Li3CoN2 [C2/c], neutral Li vacancy (next to 1 Co, 5 Li and 4 N), 24-atom cell by DFT-PBE => mean outward shift of the defect site's first shell of neighbours -0.087 Å, largest shift of a host atom 0.272 Å
GeSiO4 [P-42_1m, tetragonal], neutral oxygen-site vacancy (next to 2 Ge and 1 Si), calculated in a cell of 24 atoms by DFT-PBEsol => mean outward shift of the defect site's first shell of neighbours -0.176 Å, largest shift of a host atom 0.608 Å
W3MoSSe7 [P3m1, trigonal], neutral selenium-site vacancy (site 7 of 7), calculated in a cell of 36 atoms by PBE+D3(BJ) => mean outward shift of the defect site's first shell of neighbours -0.077 Å, largest shift of a host atom 0.087 Å
MgZnO2 [R-3m, rhombohedral], neutral oxygen-site vacancy, calculated in a cell of 64 atoms by DFT-PBEsol => mean outward shift of the defect site's first shell of neighbours -0.052 Å, largest shift of a host atom 0.202 Å
BaPt2S3 [P41212], neutral Pt vacancy, 24-atom cell by DFT-PBE => mean outward shift of the defect site's first shell of neighbours 0.086 Å, largest shift of a host atom 0.407 Å
Ga4AlAs4Sb [P1, triclinic], neutral antisite antimony on the gallium sublattice (site 1 of 4), calculated in a cell of 30 atoms by DFT-PBEsol => mean outward shift of the defect site's first shell of neighbours 0.263 Å, largest shift of a host atom 0.392 Å
Y2LuScO6 [R3, rhombohedral], neutral antisite scandium on the yttrium sublattice (site 1 of 2), calculated in a cell of 30 atoms by DFT-r2SCAN => mean outward shift of the defect site's first shell of neighbours -0.118 Å, largest shift of a host atom 0.149 Å
MgCdSe2 [I-42d], neutral Mg-on-Cd antisite, 32-atom cell by DFT-PBEsol => mean outward shift of the defect site's first shell of neighbours -0.060 Å, largest shift of a host atom 0.060 Å
B2 MnPd, neutral palladium-site vacancy, calculated in a cell of 32 atoms by DFT-r2SCAN => mean outward shift of the defect site's first shell of neighbours -0.080 Å, largest shift of a host atom 0.081 Å
TiTaSi2 [R-3m, rhombohedral], neutral antisite tantalum on the titanium sublattice, calculated in a cell of 28 atoms by DFT-PBE => mean outward shift of the defect site's first shell of neighbours 0.027 Å, largest shift of a host atom 0.029 Å
Al4GaN5 [R3m, rhombohedral], neutral antisite gallium on the aluminum sublattice (site 2 of 4), calculated in a cell of 40 atoms by DFT-PBEsol => mean outward shift of the defect site's first shell of neighbours 0.045 Å, largest shift of a host atom 0.054 Å
HfZr3O8 [Pmm2, orthorhombic], neutral zirconium-site vacancy (site 1 of 2), calculated in a cell of 24 atoms by DFT-PBE => mean outward shift of the defect site's first shell of neighbours 0.128 Å, largest shift of a host atom 0.184 Å
CdHgS2 [P3m1, trigonal], neutral sulfur-site vacancy (site 5 of 6), calculated in a cell of 36 atoms by DFT-PBEsol => mean outward shift of the defect site's first shell of neighbours -0.373 Å, largest shift of a host atom 1.134 Å
CsCl-type CsH [Pm-3m], neutral Cs vacancy, 32-atom cell by DFT-PBE => mean outward shift of the defect site's first shell of neighbours 0.142 Å, largest shift of a host atom 0.384 Å
antiperovskite Ca3SnO, neutral oxygen-site vacancy, calculated in a cell of 35 atoms by DFT-PBEsol => mean outward shift of the defect site's first shell of neighbours 0.066 Å, largest shift of a host atom 0.066 Å
W4S7Se [P3m1, trigonal], neutral antisite sulfur on the selenium sublattice, calculated in a cell of 48 atoms by PBE+D3(BJ) => mean outward shift of the defect site's first shell of neighbours -0.022 Å, largest shift of a host atom 0.022 Å